DFT results

With transition-state theory on optB88-vdW//r²SCAN+rVV10 (no better than guessing on published processes), we obtain for the initial uptake of RuO4 after the inhibitor ethanethiol (100 Pa; a full layer wherever it stays) on bare TiN(100) vs. amorphous SiO2 (4.1 OH nm⁻²) (at 10 Pa precursor) (remark: r2SCAN+rVV10 missed its lab check on sticking probabilities; first steps on ideal surfaces, not a film's selectivity; one patch of a glass that a learned potential made; the limits are for a further step that takes 1 s or no time; the slab has a lower form; this approach missed its lab check on selectivity; uptake on TiN(100) is rough) a log₁₀ of uptake rate on TiN(100) over SiO2 (lower limit, 150 °C) of 10.1, a log₁₀ of uptake rate on TiN(100) over SiO2 (lower limit, 250 °C) of 9.0, a log₁₀ of uptake rate on TiN(100) over SiO2 (lower limit, 350 °C) of 8.2, an upper limit of log10 of the uptake rate on TiN(100) over that on SiO2 at 150 °C of 22.2, an upper limit of log10 of the uptake rate on TiN(100) over that on SiO2 at 250 °C of 21.1 and an upper limit of log10 of the uptake rate on TiN(100) over that on SiO2 at 350 °C of 20.3.